Crystal & System & Method & Remark & Energy of the conduction valley at 0.25 of the way from K to H relative to the band edge in the undoped host [eV] & Variation with doping of E$_{c}$ − E$_{CBM}$ for the valley at 0.25 of the way from K to H [eV] & Energy depth of the K valence valley under the valence band edge, undoped host [eV] & Change in the K-point valence valley depth below the VBM due to doping [eV] \\
\hline
Br-doped 2H-WSe$_{2}$ (P63/mmc, 6.25% of Se sites substituted, 2.0×10²¹ cm⁻³) & layered bulk, neutral dopants in a periodic supercell, undoped r2SCAN+rVV10 lattice parameters, without SOC & LAK on r²SCAN+rVV10 geometries & not checked against measurements & 0.263 & 0.266 & 0.223 & -0.053 \\